Computed values

r2SCAN+rVV10 gives the reaction PCl3 → PCl2* + Cl* (opening one of the surface's Si-Si bonds) on silicon (100) surface, 2×1 dimer reconstruction, with one chlorine atom on each dimer atom (1.18 nm² periodic slab model) (remark: not checked against measurements) a reaction energy with the products still adsorbed, referenced to the separated reactants of 1.09 eV.